Q: What does r2SCAN give for CaZnAsN in P4/nmm (on the lattice of CaNiAsN)?
A: The mean distance to the nearest neighbour is 2.040 Å and the mean distance from the Zn site to its 8 nearest neighbours is 2.501 Å.

Task: estimate the r2SCAN result for strontium thioaluminate (SrAl₂S₄) in I422, tetragonal ((110) plane strained biaxially by +1.6%, remaining dimensions unchanged) (remark: without LO-TO splitting).
Answer: highest zone-center phonon 504 cm⁻¹

Q: What does r2SCAN give for CGe₂Si₂ in Cm, monoclinic?
A: The formation energy is 0.3 eV per atom.

Task: estimate the r2SCAN result for intermetallic ZnYAl₄ in P3̄m1, trigonal (same cell size and shape as MgYAl₄).
Answer: mean distance to the nearest neighbour 2.831 Å and mean distance from the Zn site to its 16 nearest neighbours 3.206 Å

Task: estimate the r2SCAN result for the cesium potassium sodium arsenide CsKNaAs in P3̄m1, trigonal (same cell size and shape as CsKNaP).
Answer: lowest optical phonon at the zone centre (negative if imaginary) 40.89 cm⁻¹

Q: What does HSE06+D3(BJ) give for Cl₅N₂P in P1, triclinic (remark: without LO-TO splitting)?
A: The highest zone-center phonon is 2473 cm⁻¹.

Q: What does optB88-vdW give for WRu3Si4 in R3 (+2.25% shear strain between [11-20] and [1-100])?
A: The density of states within about 0.2 eV of the Fermi level is 0.582 states/eV per atom.

Task: estimate the PBEsol+DMFT result for TiVN in P4/nmm.
Answer: largest lasting moment of a d shell in the paramagnet 0.168 μB, largest instantaneous moment of a d shell 1.853 μB and mass enhancement of the quasiparticles 1.262